{"compound": "GeSn5N8", "space_group": "Pm", "method": "PET-OMAD-S (machine-learned potential)", "volume per atom [A^3/atom]": 15.5}